{"formula": "Pt6Se5STe6", "sg": "P31m", "xc": "PET-OMat-S (machine-learned potential)", "remark": "doubtful: it includes the strain energy of another functional's geometry", "enthalpy of mixing ΔH_mix from the P3̄m1 end members PtSTe and PtSeTe [meV per atom]": 1.752}